Simulation summary

ordered Ga0.4Al0.6N [No. 160], at p = 6 GPa
functional: DFT-PBEsol
remark: without LO-TO splitting
highest Γ-point phonon frequency: 852 cm^-1

Cs2AgAs [No. 63]
functional: PBEsol+D3(BJ)
enthalpy of formation: -0.39 eV/atom

InGaNAs [No. 160], (0001) plane strained biaxially by -3%
functional: DFT-r2SCAN
strain energy: 19.98 meV atom⁻¹
half-trace of the in-plane stress tensor (compression negative): -5.835 GPa

TaMoPd10 [No. 12]
functional: DFT-PBEsol
computed E_g: 0.00 eV